Simulation summary

RPBE predicts that the Σ11 (7 7 10)/(1 1 14)[1-10] asymmetric tilt grain boundary in bcc Mo (remark: the same calculation in r2SCAN missed its lab check) has a σ_GB (grain boundary energy) of 1.923 J/m^2.

RPBE gives the Σ29 (520)[001] symmetric tilt grain boundary in bcc W (remark: the same calculation in r2SCAN missed its lab check) a σ_GB (grain boundary energy) of 2.510 J/m^2.

RPBE gives the Σ29(730)[001] symmetric tilt GB in fcc Cu (remark: the same calculation in r2SCAN missed its lab check) a σ_GB (grain boundary energy) of 0.878 J/m^2.

PBEsol gives fcc iridium bicrystal with a Σ3 [1-10] asymmetric tilt boundary joining (11 11 -1) and (115) planes (remark: the same calculation in r2SCAN missed its lab check) a σ_GB (grain boundary energy) of 1.258 J/m^2.